Calculated properties

Compound; Case; Method; Remark; Barrier height from the separately adsorbed reactants [eV]
the reaction Ir(EtCp)(chd)* + H* → Ir(chd)* + EtCpH* on Ir(111); EtCpH: 1-ethylcyclopentadiene, chd: 1,3-cyclohexadiene; r2SCAN+rVV10//rev-vdW-DF2; "the same calculation in rev-vdW-DF2 missed its lab check; the path may rise further; only an estimate, as no saddle converged"; 1.53
the reaction RhCl3* + Zn* → RhCl2* + ZnCl* on Rh(111); -; rev-vdW-DF2; this method missed its lab check; 0.08